Simulation summary

PET-OMAD-S (machine-learned potential) run on Mg₃In₂Sn₃ [No. 71] finished: lowest q = 0 optical phonon frequency ν_opt (minus sign if imaginary) = 26.41 cm^-1
SevenNet-l3i5 (machine-learned potential) run on hexagonal CrSi₂, uniaxially strained by -0.5% along [0001] finished: lowest q = 0 optical phonon frequency ν_opt (minus sign if imaginary) = 119.5 cm^-1
PBEsol run on Zr2TaCu3 [P4/mmm] finished: lowest q = 0 optical phonon frequency ν_opt (minus sign if imaginary) = 77.53 cm^-1
PET-OMat-S (machine-learned potential) run on Al₅SiTe₄ [No. 87] finished: lowest q = 0 optical phonon frequency ν_opt (minus sign if imaginary) = 47.12 cm^-1
HSE03 run on MgLu₂S₃ [No. 164] finished: lowest q = 0 optical phonon frequency ν_opt (minus sign if imaginary) = 91.61 cm^-1
PBEsol run on Mn5In2Al [I4/mmm] finished: lowest q = 0 optical phonon frequency ν_opt (minus sign if imaginary) = 113.8 cm^-1
HSE06 run on Li₂SiTe₃ [No. 44] finished: lowest q = 0 optical phonon frequency ν_opt (minus sign if imaginary) = 34.48 cm^-1
MACE-MPA-0+D3(BJ) (machine-learned potential) run on LuCr₂AlO₆ [No. 146] finished: lowest q = 0 optical phonon frequency ν_opt (minus sign if imaginary) = 159.1 cm^-1
r2SCAN+D3(BJ) run on C₇H₁₀N₂O₂ [No. 2], under 4 GPa pressure finished: lowest q = 0 optical phonon frequency ν_opt (minus sign if imaginary) = 94.80 cm^-1
PBEsol run on Sc₂FeAl₄Ga₂ [No. 139] finished: lowest q = 0 optical phonon frequency ν_opt (minus sign if imaginary) = 83.64 cm^-1
PET-OMat-S (machine-learned potential) run on Pt₈Cu [No. 139] finished: lowest q = 0 optical phonon frequency ν_opt (minus sign if imaginary) = 85.65 cm^-1
HSE06 run on Ru₄Zn₃Sn [No. 139] finished: lowest q = 0 optical phonon frequency ν_opt (minus sign if imaginary) = 70.74 cm^-1
SevenNet-0+D3(BJ) (machine-learned potential) run on Rb₂KNbO₄ [No. 121] finished: lowest q = 0 optical phonon frequency ν_opt (minus sign if imaginary) = 50.34 cm^-1
PET-MAD-S 1.6 (machine-learned potential) run on SrAu₄Sb₄ [No. 87] finished: lowest q = 0 optical phonon frequency ν_opt (minus sign if imaginary) = -27.44 cm^-1
vdW-DF run on Pb2ZrO4 [I4/mmm] finished: lowest q = 0 optical phonon frequency ν_opt (minus sign if imaginary) = -90.00 cm^-1
MACE-MPA-0 (machine-learned potential) run on TiVSi [No. 129] finished: lowest q = 0 optical phonon frequency ν_opt (minus sign if imaginary) = 152.9 cm^-1
rVV10 run on C12H14N2O2Te4 [P21/c] finished: lowest q = 0 optical phonon frequency ν_opt (minus sign if imaginary) = 20.77 cm^-1
PBEsol run on Cs2PdIClBr2 [Pm] finished: lowest q = 0 optical phonon frequency ν_opt (minus sign if imaginary) = 45.02 cm^-1
PBEsol run on Ge₅C₃ [No. 215] finished: lowest q = 0 optical phonon frequency ν_opt (minus sign if imaginary) = 135.4 cm^-1
MACE-MPA-0 (machine-learned potential) run on SrCuSe₂ [No. 63] finished: lowest q = 0 optical phonon frequency ν_opt (minus sign if imaginary) = 25.53 cm^-1
r²SCAN run on RbInS₂ [No. 166] finished: lowest q = 0 optical phonon frequency ν_opt (minus sign if imaginary) = 71.21 cm^-1
LDA run on Ba3PbO4 [Cmmm] finished: lowest q = 0 optical phonon frequency ν_opt (minus sign if imaginary) = -137.1 cm^-1, mean electronic dielectric constant ε_∞ = 5.345, zero-frequency electronic refractive index (directional average) = 2.312
EAM (force field) run on Co4Pd5 [I4/mmm] finished: lowest q = 0 optical phonon frequency ν_opt (minus sign if imaginary) = 98.41 cm^-1
PET-OMat-S (machine-learned potential) run on LaLuP₂ [No. 123] finished: lowest q = 0 optical phonon frequency ν_opt (minus sign if imaginary) = 80.64 cm^-1